Calculated properties

[r2SCAN] Ba₂SrMoO₆ [Fm-3m] (remark: doubtful): reciprocal of the direction-averaged inverse hole effective mass = 1.978 mₑ
[LAK] NaCl₂F [P4/mmm]: reciprocal of the direction-averaged inverse hole effective mass = 1.599 mₑ
[PBEsol] ZnSnPAs [I212121]: reciprocal of the direction-averaged inverse hole effective mass = 0.071 mₑ, G_VRH = 36.36 GPa, Young's modulus (Voigt–Reuss–Hill average) = 92.33 GPa, maximum zone-centre vibrational frequency of the computational cell = 322.4 cm-1, Hill-averaged Poisson ratio = 0.270, v_L (polycrystal) = 4.754 km/s
[HISS] Mo₃WO₁₂ [P1] (remark: doubtful): reciprocal of the direction-averaged inverse hole effective mass = 1.458 mₑ
[r2SCAN] Ir₄Sb₃AsSe₄ [R3]: reciprocal of the direction-averaged inverse hole effective mass = 0.410 mₑ, maximum zone-centre vibrational frequency of the computational cell = 249.5 cm-1, E_mix (ref. IrSbSe and IrAsSe, both P213) = 21.71 meV/atom
[r2SCAN] HgSc₂Se₂Te₂ [C2]: reciprocal of the direction-averaged inverse hole effective mass = 1.725 mₑ
[r2SCAN+D3(BJ)-ATM] K₂GaF₅ [P4/mmm] (remark: doubtful): reciprocal of the direction-averaged inverse hole effective mass = 3.830 mₑ
[r2SCAN] HfSnPtSe₃S₃ [P1]: reciprocal of the direction-averaged inverse hole effective mass = 0.554 mₑ
[PBEsol] CaTlInBr₄ [Cm]: reciprocal of the direction-averaged inverse hole effective mass = 1.318 mₑ, G_VRH = 7.03 GPa, Young's modulus (Voigt–Reuss–Hill average) = 17.46 GPa, maximum zone-centre vibrational frequency of the computational cell = 201.8 cm-1, E_mix (ref. CaTl₂Br₄ and CaIn₂Br₄, both C2/m) = 0.830 meV/atom, Hill-averaged Poisson ratio = 0.242
[LDA] Ag₂InF₅ [Immm] (remark: doubtful): reciprocal of the direction-averaged inverse hole effective mass = 3.555 mₑ
[PBEsol] Ca₂Sb₂O₇ [C2/m]: reciprocal of the direction-averaged inverse hole effective mass = 2.275 mₑ, G_VRH = 28.87 GPa, Young's modulus (Voigt–Reuss–Hill average) = 77.84 GPa, Hill-averaged Poisson ratio = 0.348, v_L (polycrystal) = 5.507 km/s
[TASK] RbTlPb₂Cl₆ [R3]: reciprocal of the direction-averaged inverse hole effective mass = 0.472 mₑ
[r2SCAN+D3(BJ)] Ga₂Al₂P₃Sb [C2]: reciprocal of the direction-averaged inverse hole effective mass = 0.258 mₑ
[mTASK] SrBaPCl [P3m1] (remark: doubtful): reciprocal of the direction-averaged inverse hole effective mass = 3.094 mₑ
[r2SCAN+D3(BJ)] Sr2AsPS6 [R3]: reciprocal of the direction-averaged inverse hole effective mass = 1.245 mₑ, G_VRH = 6.86 GPa, Young's modulus (Voigt–Reuss–Hill average) = 18.79 GPa, elastic tensor component C11 = 62.47 GPa, elastic tensor component C12 = 34.00 GPa
[mTASK] Li₂Ta₃Nb₃O₁₆ [C2]: reciprocal of the direction-averaged inverse hole effective mass = 2.057 mₑ
[LDA] MgIn2HfO6 [R3] (remark: doubtful): reciprocal of the direction-averaged inverse hole effective mass = 2.540 mₑ
[PBEsol] MgCd₂ZnSe₄ [R3m]: reciprocal of the direction-averaged inverse hole effective mass = 0.244 mₑ, G_VRH = 17.11 GPa, Young's modulus (Voigt–Reuss–Hill average) = 46.31 GPa, elastic tensor component C11 = 79.67 GPa, elastic tensor component C12 = 40.51 GPa
[PBEsol] InAl₃P₄ [Pm]: reciprocal of the direction-averaged inverse hole effective mass = 0.373 mₑ, G_VRH = 40.44 GPa, Young's modulus (Voigt–Reuss–Hill average) = 104.1 GPa, Hill-averaged Poisson ratio = 0.287, empirical-model Hv = 6.107 GPa
[r2SCAN] SrCa₂TeO₆ [R-3]: reciprocal of the direction-averaged inverse hole effective mass = 2.748 mₑ
[PBEsol] Ca₂LaNbO₆ [I4/m] (remark: doubtful): reciprocal of the direction-averaged inverse hole effective mass = 1.564 mₑ
[r2SCAN+SOC] FrLuTe₂ [P6₃/mmc]: reciprocal of the direction-averaged inverse hole effective mass = 0.361 mₑ
[PBEsol] BeSeO₄ [I-4] (remark: doubtful): reciprocal of the direction-averaged inverse hole effective mass = 2.672 mₑ
[LDA+U] Cd2Be4S5Se [R3m]: reciprocal of the direction-averaged inverse hole effective mass = 0.697 mₑ